DFT results

formula  space group  system  theory  remark  electron affinity (EA) [eV]
(112̄0)-oriented ordered MgSe₀.₅Te₀.₅ surface  R3̄m, no. 166  8.0 Å thick layer  r²SCAN  -  3.48
(010)-oriented SrLaCuSe₃ surface  P2₁/m, no. 11  6.2 Å thick layer  HSE06  -  2.93
(001)-oriented Ag₂TeO₃ surface  P2₁/c, no. 14  3.6 Å thick layer  MS1  -  2.64
MgCN2  I-42d  (110) surface, 12.6 Å film  MS1  doubtful: the cells may differ in a second way, such as a distortion that only some of them made, so their differences needn't come from the stated change  1.87
BaCF  C2/m  (010) surface, 8.7 Å film  PBEsol  doubtful: the cell isn't fully relaxed  1.15
(010)-oriented ordered Cd₀.₂Hg₀.₄Zn₀.₄Te surface  R3m, no. 160  8.9 Å thick layer  HSE06  -  3.74
InSeF  C2/m  sheet, 2 layers  LDA  -  4.87
(100)-oriented ordered MgS₀.₈Se₀.₂ surface  I4/mmm, no. 139  7.4 Å thick layer  rSCAN  -  3.29